Crystal & Symmetry & Case & Functional & Remark & Result \\
\hline
amorphous oxide with a metal composition of In:Ga:Zn = 3:2:1 & - & O atom (bonded to 2 In and 1 Zn; 2.46 Å from the defect) at interstitial H (charge -1; as H on metal; nearest metals In at 1.8 Å, In at 1.9 Å, In at 2.7 Å, In at 3.0 Å and Zn at 3.2 Å) & LAK on r²SCAN geometries & such values missed their lab check; a learned potential made the glass; usually not the lowest form at this charge & ¹⁷O quadrupole coupling constant (C_Q) 2.45 MHz \\
amorphous SiO$_{2}$ presenting 1.4 free OH per nm² & - & ligand transfer O* + SF4 → O-SF3* + F*, which hands F to a top Si atom (originally bonded to 4 O), A = 1.45 nm² per surface cell & ωB97M-V//r²SCAN+rVV10 & not checked against measurements; one patch of a glass that a learned potential made; the site is in a strained three-membered ring; the surface is metastable, as it has a lower form & saddle-point energy relative to the separated reactants 0.08 eV \\
tetragonal SrTiO3 & I4/mcm & Na on Sr's site next to interstitial H, charge 0, C1 but nearly Cs symmetry, local vibrational mode: the only one, mainly a stretch of O-H & PBEsol at r²SCAN's lattice & the perfect host has unstable modes in r2SCAN & vibrational frequency in the harmonic approximation 3584 1/cm \\
amorphous GaZnO_x (Ga/Zn = 5/1) & - & O atom (bonded to 2 Ga and 1 Zn; 3.06 Å from the defect) at an O vacancy (charge +2; the missing O was bonded to 2 Ga and 1 Zn; nearest metals Ga at 2.1 Å, Ga at 2.5 Å, Zn at 2.6 Å, Ga at 2.9 Å and Ga at 3.3 Å) & HSE06 on r²SCAN geometries & such values missed their lab check; a learned potential made the glass; includes a lasting rearrangement of the glass & ¹⁷O quadrupole coupling constant (C_Q) 6.56 MHz \\
amorphous In-Ga-Zn oxide (In:Ga:Zn = 1:3:6) & - & O atom (bonded to 1 Ga and 2 Zn; to 1 Ga and 3 Zn without the defect; 3.25 Å from the defect) at two interstitial H from a split H2 (charge 0; as one H on metal and a hydroxyl; the metals nearest to either H are Zn at 1.7 Å, Zn at 1.8 Å, Ga at 2.3 Å, Zn at 2.5 Å and In at 2.7 Å) & DFT-r2SCAN & such values missed their lab check; a learned potential made the glass & ¹⁷O quadrupole coupling constant (C_Q) 4.51 MHz; asymmetry parameter of the nuclear quadrupole interaction 0.79 \\
GaP & F-43m & primary knock-on gallium atom, PKA coordinated by 4 P, 144-atom supercell, 0 K, recoil direction [-1 -0.72 0.65], 11° from the direction to a bonded neighbor, impact parameter 0.5 Å with the P atom 2.3 Å ahead, single trajectory, PKA energy 17.2 eV & r²SCAN molecular dynamics & - & potential energy increase ΔU with respect to the ideal lattice after 59.14 fs 11.11 eV; potential energy increase ΔU with respect to the ideal lattice after 85.96 fs 12.30 eV; potential energy increase ΔU with respect to the ideal lattice after 131.19 fs 14.81 eV; potential energy increase ΔU with respect to the ideal lattice after 197.68 fs 13.39 eV; potential energy increase ΔU with respect to the ideal lattice after 290.87 fs 11.67 eV; potential energy increase ΔU with respect to the ideal lattice after 436.85 fs 11.00 eV \\
GaAs & - & Ga–Li defect pair (Ga$_\text{As}$–Li$_\text{i}$), q = 0, point group Cs, approximately C_3v & HSE06 at r²SCAN's lattice & - & shortest Li–Ga bond length at the defect (64-site supercell, single k-point) 2.491 Å \\
OH-terminated m-ZrO$_{2}$(-111) (4.5 bridging OH nm⁻²) & - & O atom (bonded to C and Si, and to Zr of the surface) of intact adsorbed SiMe3(OMe), adsorbed at an areal density of 0.75/nm² & PBEsol ΔSCF on r²SCAN+rVV10 geometries & not checked against measurements; a bond of the surface opens & core-level O 1s binding-energy shift (relative to O bonded to C and Si in gaseous SiMe3(OMe)) -0.11 eV \\